an O vacancy with added H near the interface of amorphous Al2O3 on amorphous InGa3Zn2O8, 0.8 Å into the amorphous InGa3Zn2O8 from interface 2 by HISS (remark: one site in one model; a metastable level in HSE06; the passivant doesn't stay bonded at the defect; includes a wider rearrangement of the stack; the same calculation in HSE06 missed its lab check) -> thermodynamic charge-state transition energy (+2/+1) measured from the valence band top of amorphous InGa₃Zn₂O₈ 2.20 eV
V_O near the a-HfO₂/a-InGa₃Zn₂O₈ interface, mixed Ga/Hf/Zn coordination (1/1/1), 0.7 Å inside a-InGa₃Zn₂O₈ from interface 1 by TASK (remark: one site in one model; a metastable level in HSE06; the glass itself may hold the carrier; includes a wider rearrangement of the stack; not converged with the cell's size; the same calculation in HSE06 missed its lab check) -> thermodynamic charge-state transition energy (+1/0) measured from the valence band top of amorphous InGa₃Zn₂O₈ 1.78 eV